DFT results

CH3CH2OH on PF3-precovered Ir(111) (2.9 PF3/nm²), 1.03 nm² cell
functional: rev-vdW-DF2
shortest O–Ir bond length between adsorbate and surface: 2.24 Å
intramolecular C–H bond length of the adsorbed species: 1.10 Å
C–C bond distance in the adsorbate: 1.51 Å
intramolecular C–O bond length of the adsorbed species: 1.46 Å
intramolecular O–H bond length of the adsorbed species: 0.98 Å